decomposition of adsorbed MoO2 to adsorbed MoO and adsorbed O on silicon-terminated tetragonal MoSi2(112) with 12.1 preadsorbed oxygen atoms per square nanometer, 1.24 nm² cell
functional: harmonic transition-state theory on optB88-vdW//rev-vdW-DF2
remark: the same calculation in rev-vdW-DF2 missed its lab check on clean surfaces' barriers; the surface itself rearranges; the layer rearranges into a higher form than its reference, and a lower one may exist; an adsorbed atom has sunk below the surface; the layer has a lower arrangement that the search missed; may include a further rebuilding of the surface; the products may have a lower form, or attract
log10(k_rev/s⁻¹) at 300 °C, per site at unit coverages: 6.8

Si2H6(ads) → SiH3SiH2(ads) + H(ads) on Mo(110) at a (CH3)3CN precoverage of 2.9 nm⁻², 1.75 nm² cell
functional: harmonic transition-state theory on rev-vdW-DF2
remark: this method missed its lab check on clean surfaces' barriers; an adsorbed state may be short-lived; the saddle is mainly another motion than the bond's breaking
log10(k_rev/s⁻¹) at 300 °C, per site at unit coverages: -13.3

surface reaction C2H6_ads → C2H5_ads + H_ads on single-crystal Ru(10-15)
functional: harmonic transition-state theory on RPBE//rev-vdW-DF2
log10(k_rev/s⁻¹) at 300 °C, per site at unit coverages: 5.8
log10 of the probability of reaction per surface impingement from the gas at 300 °C: -8.3

reaction Ti(CH3CH(CH3)O)4* → Ti(CH3CH(CH3)O)3(CH3C(CH3)O)* + H* on Si-terminated C54-TiSi2(111)
functional: harmonic transition-state theory on RPBE//rev-vdW-DF2
remark: DFT didn't follow the whole path
log10(k_rev/s⁻¹) at 300 °C, per site at unit coverages: 8.1
log10 of the probability of reaction per surface impingement from the gas at 300 °C: -25.0